Simulation summary

r2SCAN run on FeNiPd₄ in #65 finished: states at the Fermi level per eV per atom of its element (Fe 3d) = 0.39, states at the Fermi level per eV per atom of its element (Ni 3d) = 1.02, states at the Fermi level per eV per atom of its element (Pd 4d) = 0.40
r2SCAN run on Y₃CrSe₆ in #58 finished: theoretical band gap = 0.6 eV
r2SCAN+rVV10 run on Tl₂TiBr₆ in #225 finished: volume = 30 Å³ per atom
r2SCAN with spin–orbit coupling run on AgGa2AsSe2 in I-4m2 finished: r2SCAN gap with the coupling = 0.33 eV
r2SCAN+rVV10 shifted to the HSE06 gap run on BiSbS3 in Pnma finished: theoretical onset above band gap = 0.23 eV, onset of direct absorption at 10 per μm = 2.35 eV, direct absorption at 589 nm = 1.9 per μm, efficiency of an ideal solar cell 0.5 μm thick by direct absorption = 20.3 %
r2SCAN run on BaCa₃Ir in #221 finished: elastic constant (C11) = 63.0 GPa, elastic constant (C12) = 14.4 GPa, elastic constant (C44) = 12.4 GPa
r2SCAN with spin–orbit coupling run on BiGaTeO₆ in #149 finished: valence spin splitting = 2 meV, conduction spin splitting = 830 meV
r2SCAN run on Hf2NiP2 in P63/mmc finished: states at Fermi level with spin-orbit coupling = 0.14 per eV per atom, cohesive energy with spin-orbit coupling = 5.96 eV/atom
HSE06 run on CaGa2O4 in Ama2 finished: theoretical band gap = 4.4 eV
r2SCAN run on TbNiGe in #62 finished: elastic constant (C44) = 78.0 GPa, elastic constant (C55) = 66.1 GPa, elastic constant (C66) = 60.5 GPa
r2SCAN run on Na₃Gd(CO₃)₃ in #40 finished: theoretical band gap = 4.4 eV
r2SCAN run on K₃CmO₃ in #74 finished: electron density of states mass = 0.55 m_e, effective density of conduction states at 300 K = 1e+19 per cm³, distance to the next conduction band of its spin = 1.45 eV, hole mass = 8.4 m_e, hole density of states mass = 14 m_e, effective density of valence states at 300 K = 1.3e+21 per cm³